DFT results

Within r2SCAN, the Ni₂TlS₂ (101) surface (I4/mmm, No. 139) (t_film = 3.6 Å) is found to have a surface energy of 0.40 J/m². double perovskite Sr2AlTaO6 (Fm-3m) was studied in MACE-MPA-0 (machine-learned potential), where its volume equals 12.1 Å³ per atom. The (0001) surface of corundum-type In2O3 (R-3c) (7.3 Å film) was studied in revPBE+D3(BJ) (remark: doubtful: it includes the strain energy of another functional's geometry), where its surface energy equals 1.47 J/m². A Vac_Cu⁰ center in IrCu (P-6m2, No. 187) (36-atom supercell, Ir-rich conditions) was studied in PET-MAD-S 1.6 (machine-learned potential), where its defect formation energy equals 1.48 eV.